Simulation summary

[PBEsol on HSE06 bands + spin-orbit coupling] LiTaOsGe (space group F-43m): electron mobility (directional average, 300 K) = 315.1 cm² V⁻¹ s⁻¹, 300 K hole mobility μp, avg. over crystal directions = 165.1 cm² V⁻¹ s⁻¹
[PBEsol on HSE06 bands + spin-orbit coupling] LiNaKP (space group #160): electron mobility (directional average, 300 K) = 271.1 cm² V⁻¹ s⁻¹, ab-plane electron mobility μe at T = 300 K = 269.4 cm² V⁻¹ s⁻¹, μn (∥ c, T = 300 K) = 274.6 cm² V⁻¹ s⁻¹